At the hybrid DFT (HSE06) level, pyrite-type SiN2 (biaxially strained by -1.2% in the (001) plane) shows a calculated direct gap Eg,dir of 7.437 eV, a strain energy Es of 6.235 meV per atom and an avg. in-plane stress (+ = tension) of -11.59 GPa.
According to hybrid DFT (HSE06), RbAgSiF6 (P312) has a calculated direct gap Eg,dir of 5.390 eV.